First-principles data

At the DFT (r2SCAN) level, ScPt2Zn3 (P6/mmm) (remark: without LO-TO splitting) shows a highest zone-center phonon of 290 cm⁻¹.

At the PET-MAD-S 1.6 (machine-learned potential) level, hexagonal TiSi2C3 (P6_3mc) shows a bulk modulus of 194 GPa.

According to HSE06+BSE, BaSrScNbO6 (Cm) has a binding energy of the lowest direct exciton of 0.560 eV and a refractive index at 589 nm with excitons of 2.306.

According to HISS, rhombohedral La4Mg3Ga (R-3m) (under 3 GPa pressure) has a volume of 28.4 Å³ per atom.

At the HSE06+BSE level, orthorhombic tellurium(IV) oxide (Fdd2) (under 5 GPa pressure) shows a binding energy of the lowest direct exciton of 0.495 eV, an energy of the lowest bright exciton of 4.780 eV and a refractive index at 589 nm with excitons of 2.358. Measurements on TeO2 (amorphous) at ambient pressure find a refractive index of 2.2 (at 589 nm).

According to mBEEF, triclinic Na2InSbIBr5 (P1) (remark: doubtful: it includes the strain energy of another functional's geometry) has a formation energy of -1.13 eV per atom.

At the DFT (r2SCAN) level, hexagonal SrCd2Al3 (P6/mmm) shows a formation energy of -0.14 eV per atom.

At the r2SCAN+D3(BJ) level, double perovskite Ba2ScSbO6 shows a formation energy of -3.02 eV per atom.

According to DFT (r2SCAN), orthorhombic InGa3N4 (Pmm2) (under 16 GPa pressure) has a volume of 11.5 Å³ per atom.

According to DFT (r2SCAN), cubic cobalt digermanide (Fm-3m) has a volume of 14.6 Å³ per atom.

According to DFT-PBEsol, rhombohedral CaMgTe2 (R-3m) has a formation energy of -1.23 eV per atom.

At the PBEsol+DMFT level, hexagonal Hf2TiMnAl3 (P6mm) (+2% uniaxial deformation along [11-20], cell otherwise fixed) shows a largest lasting moment of a d shell in the paramagnet of 2.197 μB and a largest instantaneous moment of a d shell of 2.857 μB.